DFT results

Crystal; Space group; System; Method; Remark; Result
rhombohedral yttrium oxyfluoride; R-3m; -; DFT-PBEsol; without LO-TO splitting; maximum zone-center phonon frequency (no LO-TO splitting) 482 cm⁻¹
InS; C2/m; +1% biaxial strain in the (001) plane; r2SCAN+rVV10; -; "harmonic mean of the directional hole effective masses 0.354 m0; E(ε) − E(0) 1.168 meV atom⁻¹; half-trace of the in-plane stress tensor (compression negative) 0.804 GPa"